LaSc5 (R32) | r2SCAN | formation energy from the elements 0.1 eV per atom
Heusler InCu2Ho | r2SCAN | formation energy from the elements -0.4 eV per atom
Cu2AlCl6 (P-1) | r2SCAN+U+rVV10 | formation energy from the elements -1.2 eV per atom
NiZr4S8 (C2/m) | r2SCAN | formation energy from the elements -1.6 eV per atom